At the PET-MAD-S 1.6 (machine-learned potential) level, monoclinic NbSn3S5Se3 (#8) (under an applied pressure of 0.5 GPa) shows a volume per atom of 24.6 Å³/atom.
According to rev-vdW-DF2, trigonal Nb3S5Se (#156) has a calculated bandgap of 0.00 eV.
According to G0W0+BSE, rhombohedral La2CdPtO6 (#148) (remark: doubtful) has an electron–hole binding energy of the lowest direct excitonic state of 0.865 eV.
According to N12-SX, monoclinic C13H6Cl2N3O2 (#14) (biaxially strained by -3% in the (001) plane) has a calculated bandgap of 1.20 eV.
At the rVV10+U+SOC level, monoclinic Mg5TaO6 (#12) (remark: doubtful: a missing or small moment may come from starting with too little spin, or none) shows a D(E) averaged from about 0.4 eV below to about 0.4 eV above EF of 0.433 states/eV per atom.
At the MS1 level, Mo4AlRuN2 (P-6m2) (-0.5% uniaxial strain along [11-20]) shows a D(E) averaged from about 0.2 eV below to about 0.2 eV above EF of 0.611 states/eV per atom.
At the MACE-MPA-0 (machine-learned potential) level, Nb2Ru (P-3m1) shows a frequency of the lowest Γ-point optical mode (negative values denote imaginary frequencies) of 143.9 cm-1.
At the PET-OMat-S (machine-learned potential) level, tetragonal NiLi8 (#139) shows a VRH shear modulus G of 8.17 GPa, an E_Hill of 21.41 GPa, a C11 of 33.53 GPa, a C12 of 7.90 GPa, a C13 of 15.09 GPa and a C33 of 25.94 GPa.
At the GGA-PBEsol level, orthorhombic HfTiTl4Al6 (#38) shows a D(E) averaged from about 0.4 eV below to about 0.4 eV above EF of 0.504 states/eV per atom and an energy difference ΔE with respect to the I-42m ordered configuration of -1.009 meV/atom.
According to optPBE-vdW, tetragonal Ce2PdRh5B2 (#139) (remark: doubtful: it includes the strain energy of another functional's geometry) has an enthalpy of formation of -0.70 eV/atom.
At the SCAN+rVV10 level, orthorhombic Sc2Se2Te (#71) (biaxially strained by -1% in the (001) plane) shows a hole effective mass (harmonic mean over directions) of 0.241 m0, an energy relative to the unstrained structure of 2.591 meV/atom and a mean in-plane normal stress in the tension-positive convention of -1.343 GPa.
At the MACE-MPA-0 (machine-learned potential) level, cubic Ti6RhPd (#200) shows a VRH shear modulus G of 34.68 GPa, an E_Hill of 96.34 GPa, a C11 of 178.9 GPa, a C12 of 127.1 GPa, a C44 of 42.20 GPa and a VRH Poisson's ratio of 0.389.
According to GLLB-SC, monoclinic TlAsP2S6 (#4) (remark: doubtful) has a conduction-band effective mass of 0.75 m0.
According to vdW-DF2, trigonal CuAu2In2 (#164) has a D(E) averaged from about 0.2 eV below to about 0.2 eV above EF of 0.235 states/eV per atom.
According to TASK, trigonal CaPbTeO6 (#149) has a calculated bandgap of 2.89 eV.
At the PET-OMAD-S (machine-learned potential) level, Ti2Co3Ir (R-3m) (+2.25% shear strain between [11-20] and [0001]) shows an energy relative to the unstrained structure of 2.397 meV/atom and a shear stress of 2.682 GPa.